First-principles data

Formula  Symmetry  Theory  Result
Tc2BaO8  #12  r²SCAN  m_h at 4° to [100] 2.2 m_e; hole effective mass at 4° from the normal to the ab plane 4.3 m_e; b-axis hole mass m_h,b 15 m_e
C7H6NNaO3S2  P212121  r2SCAN+rVV10  b-axis hole mass m_h,b 6.7 m_e; hole effective mass along the a axis 30 m_e
Y2ErRb3S6  #12  r2SCAN+rVV10  b-axis hole mass m_h,b 0.66 m_e; hole effective mass along the a axis 0.66 m_e; out-of-plane hole effective mass (⊥ ab) 4.5 m_e
PaAg2Na2Te4  #12  r2SCAN+rVV10  m_h at 3° to [100] 48 m_e
UY2K2Se6  #12  r2SCAN+rVV10  b-axis hole mass m_h,b 9.0 m_e; hole effective mass along the a axis 11 m_e
C6H16Ag2Br4N2  P21/c  r2SCAN+rVV10  b-axis hole mass m_h,b 2.5 m_e; hole eff. mass (3° from c) 4.0 m_e; hole effective mass m_h* at 3° from the (100) normal 46 m_e
Zn3Fe9(PO4)8  P-1  r2SCAN+U  effective hole mass along the crystallographic c axis 47 m_e
NpInLiCl6  #163  r2SCAN+rVV10  effective hole mass parallel to the ab plane 1.8 m_e; effective hole mass along the crystallographic c axis 0.92 m_e
C14H16N14Zn  #12  r2SCAN+rVV10  hole eff. mass (8° from c) 5.3 m_e; hole effective mass m_h* at 8° from the (100) normal 10 m_e; b-axis hole mass m_h,b 28 m_e
Ho3TbLi4Te8  #166  r2SCAN+rVV10  effective hole mass parallel to the ab plane 0.86 m_e; effective hole mass along the crystallographic c axis 0.34 m_e
monoclinic Ga2O3  -  r²SCAN  hole eff. mass (19° from c) 2.4 m_e; hole effective mass m_h* at 19° from the (100) normal 3.6 m_e; b-axis hole mass m_h,b 6.3 m_e
Ag3AsO4  #161  r²SCAN  effective hole mass parallel to the ab plane 2.4 m_e; effective hole mass along the crystallographic c axis 2.5 m_e
HfAgTmS4  #74  r²SCAN  hole effective mass along the a axis 0.28 m_e; effective hole mass along the crystallographic c axis 0.77 m_e; b-axis hole mass m_h,b 2.3 m_e
ZnCa2N2  #139  r²SCAN  effective hole mass parallel to the ab plane 0.78 m_e; effective hole mass along the crystallographic c axis 4.4 m_e
HfInCuSeS2  #63  r²SCAN  hole effective mass along the a axis 0.35 m_e; effective hole mass along the crystallographic c axis 0.75 m_e; b-axis hole mass m_h,b 29 m_e
AlGaMgS4  #82  r²SCAN  effective hole mass parallel to the ab plane 3.5 m_e; effective hole mass along the crystallographic c axis 3.4 m_e
TeSeO4  Cc  r²SCAN  hole effective mass along a* 1.2 m_e; effective hole mass along the crystallographic c axis 1.9 m_e; b-axis hole mass m_h,b 10 m_e
C20H14N6PdS4  P-1  r2SCAN+rVV10  m_h at 8° to [100] 5.0 m_e; hole effective mass at 14° from the normal to the ab plane 7.7 m_e; hole mass 10° off the (010) normal 14 m_e
La2CoCrO6  P21/c  r2SCAN+U  hole effective mass at 19° from the normal to the ab plane 3.6 m_e; b-axis hole mass m_h,b 4.0 m_e; m_h at 19° to [100] 5.6 m_e
NbSbO4  #2  r²SCAN  hole effective mass at 20° from the normal to the ab plane 0.99 m_e; hole effective mass m_h* at 25° from the (100) normal 2.2 m_e; hole mass m_h at 14° off the b-axis 4.5 m_e
CaMgF4  Cmc21  r²SCAN  hole effective mass along the a axis 5.2 m_e; b-axis hole mass m_h,b 16 m_e; effective hole mass along the crystallographic c axis 17 m_e
Sr3SbP  #62  r2SCAN+rVV10  b-axis hole mass m_h,b 0.78 m_e; hole effective mass along the a axis 1.5 m_e; effective hole mass along the crystallographic c axis 2.5 m_e
AuCdCsS2  #67  r2SCAN+rVV10  hole effective mass along the a axis 0.75 m_e; b-axis hole mass m_h,b 0.81 m_e; effective hole mass along the crystallographic c axis 1.2 m_e
TiRbCsTe3  #12  r2SCAN+rVV10  hole effective mass at 2° from the normal to the ab plane 1.2 m_e; m_h at 2° to [100] 1.9 m_e; b-axis hole mass m_h,b 2.7 m_e
Sr2BaGe3O9  #2  r²SCAN  [110] hole mass 1.4 m_e; m*_h (19° off [1−11]) 24 m_e; m*_h (14° off [10−1]) 43 m_e
Np2ScRb3S6  #12  r2SCAN+rVV10  b-axis hole mass m_h,b 0.85 m_e; hole effective mass along the a axis 0.85 m_e; out-of-plane hole effective mass (⊥ ab) 19 m_e
U3RhRb2O12  #166  r²SCAN  effective hole mass parallel to the ab plane 3.0 m_e; effective hole mass along the crystallographic c axis 13 m_e
Na4Pm3ErS8  R-3m  r²SCAN  effective hole mass parallel to the ab plane 1.4 m_e; effective hole mass along the crystallographic c axis 1.3 m_e
MoWMg2O6  #14  r2SCAN+U  b-axis hole mass m_h,b 3.3 m_e; m_h at 11° to [100] 4.1 m_e; hole effective mass at 11° from the normal to the ab plane 14 m_e
AgI2  P-1  r2SCAN+rVV10  m*_h (30° off [111]) 0.16 m_e; m*_h (11° off [1−11]) 1.8 m_e; m*_h (21° off [1−1−1]) 2.2 m_e
Hf3PbNa2O8  #160  r²SCAN  effective hole mass parallel to the ab plane 4.3 m_e; effective hole mass along the crystallographic c axis 0.58 m_e
RuMgSbO6  #102  r²SCAN  effective hole mass parallel to the ab plane 4.9 m_e; effective hole mass along the crystallographic c axis 5.8 m_e